Calculated properties

## KNa2Li2Bi4 in Cm
r2SCAN+rVV10, from the optical spectrum results
plasma energy of the free electrons: 2.29 eV

## ZrMo2O8 in C2/m
r2SCAN+rVV10 results
net magnetic moment: 0.00 μB per atom